Within r2SCAN+rVV10, a surface O atom (bonded to 3 Hf, and to Co of the adsorbate; 1.2 Å below the adsorbate-free surface's top heavy atom) beside the adsorbed product of the step Co(CO)3(NO) → Co(CO)2(NO)* + CO on hydroxylated monoclinic HfO2 (-111) facet with 2.3 terminal OH and 2.3 μ-OH groups per nm² (coverage 0.76 × 10¹⁴ cm⁻²) (remark: the product may have lower forms) is found to have a shortest bond length O-Hf of 2.10 Å, a longest bond length O-Hf of 2.30 Å and a bond length O-Co (to the adsorbate) of 1.99 Å.